Simulation summary

Within RPBE//rev-vdW-DF2, scission of CHCHC* into CHC* and CH* on Al-terminated ZrAl3 (110) in the D0₂₃ (ZrAl3-type) structure is found to have an energy barrier for the surface reaction from the adsorbed initial state of 1.45 eV. Within HSE06 ΔSCF on r²SCAN+rVV10 geometries, a C atom (in C3H9Si; bonded to 3 H and Si; one of 3 alike) of the adsorbed product of the step Ge-H* + SiMe3(NMe2) → Ge-SiMe3* + HNMe2 on Ge(111) slab with every first-layer Ge singly terminated by H (surface coverage 0.80 nm⁻²) (remark: not checked against measurements; the product may have lower forms) is found to have a shift in carbon 1s binding energy from its value for C bonded to 3 H and one Si in N,N-dimethyltrimethylsilylamine vapour of -0.97 eV. Hf on La's site next to interstitial H in hexagonal La2O3 [P-3m1] (charge +2, on the O site with 4 La at 2.37 to 2.45 Å, atom: Hf with 5 O at 2.01 to 2.12 Å and 1 H at 2.51 Å, part of the defect) was studied in r²SCAN, where its ground-state Bader charge of Hf equals 2.50 e. Within HSE06, C on Al's site next to Mg on Al's site in α-Al2O3 [R-3c] (charge +3, spin 3/2, about C1 symmetry, nucleus: O with 3 Al at 1.86 to 2.00 Å, 2.77 Å from the atom with the most spin) (remark: the ground state is unsure) is found to have a smallest-magnitude principal value of the ¹⁷O hyperfine tensor of 17.7 MHz, a ¹⁷O principal hyperfine coupling constant (middle by magnitude) of 19.2 MHz, a ¹⁷O principal hyperfine coupling constant (largest in magnitude) of -91.4 MHz and a core-polarisation term of the isotropic ¹⁷O HFCC of 31.4 MHz. Within r²SCAN ΔSCF, the O atom (of those within 4 Å) whose 1s level changes most at an O vacancy holding two H (charge 0) in amorphous InGaZnO4 (cooled at 3 K/ps) (remark: not checked against measurements; a learned potential made the glass; some sites include a lasting rearrangement of the glass) is found to have an O 1s core-level shift (CLS) averaged over 8 sites and referenced to the mean O binding energy in the defect-free film of -0.17 eV, an O 1s binding energy minus its mean over O atoms in the defect-free film, lowest of 8 sites of -0.68 eV, a shift in O 1s core-electron binding energy (ΔCEBE) from the O average of the film without defects, maximum of 8 sites of 0.25 eV and a 1σ of the O 1s CLS (N = 8 sites) of 0.35 eV. An O atom (bonded to 2 In and 1 Ga; to 1 In and 2 Ga without the defect; 3.38 Å from the defect) at an O vacancy (charge +2; the missing O was bonded to 2 Ga; nearest metals Ga at 2.7 Å, Ga at 2.7 Å, Ga at 2.9 Å, Ga at 2.9 Å and Ga at 3.4 Å) in amorphous In-Ga oxide (In:Ga = 1:5) was studied in HSE06 on r²SCAN geometries (remark: such values missed their lab check; a learned potential made the glass; includes a lasting rearrangement of the glass; the sign means little, as η is near 1), where its C_Q (e²qQ/h) of ¹⁷O equals 3.89 MHz. An O atom (bonded to 1 In and 2 Zn; 2.91 Å from the defect) at two interstitial H from a split H2 (charge 0; as one H on metal and a hydroxyl; the metals nearest to either H are Zn at 1.6 Å, Zn at 2.4 Å, Zn at 2.5 Å, In at 2.6 Å and In at 2.7 Å) in amorphous ternary oxide containing indium and zinc in a mole ratio of 1 to 5 was studied in LAK on r²SCAN geometries (remark: such values missed their lab check; a learned potential made the glass; includes a lasting rearrangement of the glass), where its C_Q (e²qQ/h) of ¹⁷O equals 4.44 MHz. Within r²SCAN, cobalt aluminide [Pm-3m] ((001)[100] shear loading, all other σ_ij = 0) (remark: run without spin, though a magnetic state lies lower at the highest stress) is found to have a strain perpendicular to the slip plane at a shear strain of 21% of 3.6 %, a strain perpendicular to the slip plane at a shear strain of 24.5% of 5.6 %, a strain perpendicular to the slip plane at a shear strain of 28% of 8.0 %, a strain perpendicular to the slip plane at a shear strain of 31.5% of 11.0 % and a strain perpendicular to the slip plane at a shear strain of 35% of 14.9 %. H2O2-mediated Hf–O bond scission in the HfO2 model cluster Hf(OH)3-OHf(OH)3 in water without cleavage of the etchant's O–O bond (plus 3 explicit H2O, etchant conc. 1 M, route beginning with attachment of the incoming group to the metal) was studied in ωB97M-V/SMD//B3LYP-D4 (remark: this method missed its lab check; includes the metal's uptake of water; the metal may hold too few waters; forms with a further bridge, which can be much lower, were left out), where its electronic energy change from the isolated reactants to the fourth TS (cleavage of the hafnium–oxygen bond) equals -137.7 kJ mol⁻¹ and its electronic energy of the product complex relative to the isolated reactants equals -145.1 kJ mol⁻¹. Within rev-vdW-DF2//r²SCAN+rVV10, the removal of one surface atom as TaF(g) on TaN(100) slab (cubic polymorph), initially bare, with F surface coverage of 2.6 atoms per square nanometre (0.77 nm² surface cell) (remark: not checked against measurements; an upper bound; r2SCAN+rVV10's magnetism here may be an artefact; the starting surface has a lower form) is found to have a lowest removal energy found among the sites, with any ligands supplied by the surface of 8.26 eV. Within rev-vdW-DF2, Rh(CH2CHCH2)(CO)2* → Rh(CH2CHCH2)(CO)* + CO* over RhAl(110) terminated by Al and Rh, Al(CH3) precoverage 4.0 nm⁻² (surface cell area 1.01 nm²) (remark: this method puts whole depositions too far uphill; an adsorbed state may be short-lived) is found to have an energy of reaction with all species adsorbed separately of -0.81 eV. The Mg_Ga–V_P center in gallium phosphide (charge +1, spin 1/2, about C3v symmetry, nucleus: Ga with 3 P at 2.32 Å, with the most spin, mean of 3 alike) was studied in r²SCAN on HSE06 geometries (remark: this charge is never the stable one), where its spin density integrated over the atom's Voronoi cell equals 0.176 electrons.